Simulation summary

DFT-r2SCAN run on trigonal CdCrPuO6 (space group P-31c) finished: electron effective mass for density of states calculations = 11 m_e, NC (300 K) = 8.9e+20 cm⁻³, energy separation to the next conduction band of the same spin = 0.00 eV, separation between the spin-up and spin-down conduction band minima = 0.50 eV, hole effective mass = 2.8 m_e, hole density-of-states effective mass = 2.9 m_e
DFT-r2SCAN run on cubic ScTiFe4 (space group F-43m) finished: ratio of absorption cross-section to particle volume for a small sphere suspended in water at wavelengths of 400 to 700 nm = 14 μm²/μm³, ratio of absorption cross-section to particle volume for a small sphere suspended in water at wavelengths of 700 to 1350 nm = 3.7 μm²/μm³
DFT-r2SCAN run on trigonal LaRhSe (space group P3m1) finished: La 5d contribution to N(EF) in states per eV per La atom = 0.11, La 4f contribution to N(EF) in states per eV per La atom = 0.031, Rh 4d contribution to N(EF) in states per eV per Rh atom = 0.065, Se 4p contribution to N(EF) in states per eV per Se atom = 0.053
DFT-r2SCAN run on tetragonal Ag2MnGeS4 (space group I-4) finished: hull distance = 0.0 meV per atom, cohesive energy = 3.60 eV per atom, ρ = 4.43 g cm⁻³
DFT-r2SCAN run on B2 CaCd finished: elastic shear modulus = 20.0 GPa, E-modulus = 50.4 GPa, Poisson's ratio ν = 0.26, ρ = 4.55 g cm⁻³, bulk modulus (K) = 34.8 GPa, AU = 1.9
r2SCAN+rVV10 run on Rb2TiAt6 (space group Fm-3m) finished: CBM effective mass = 1.70 m_e
DFT-r2SCAN run on hexagonal Gd3AgGeS7 (space group P63) finished: Weiss temperature = -3.4 K
DFT-r2SCAN run on tetragonal Sr3LaIn4 (space group P4/mmm) finished: heat of formation = -0.56 eV per atom